Computed values

## Nb-Al-Sn compound Nb5AlSn2 in I4/mcm, (1 0 1) surface plane, 6.9 Å thin film
PBEsol results
E_surf: 2.12 J/m2

## V3C in Pnma, (010) surface, 13.1 Å film
HISS results
remark: doubtful: it includes the strain energy of another functional's geometry
E_surf: 2.94 J/m2

## Cu2SiS3 (0 1 0) in Imm2, 10.8 Å thin film
LDA results
remark: doubtful: it includes the strain energy of another functional's geometry
E_surf: 0.41 J/m2

## HfIrCuAl in F-43m, (110) surface, 4.4 Å film
HSE06 results
remark: doubtful: it includes the strain energy of another functional's geometry
E_surf: 1.77 J/m2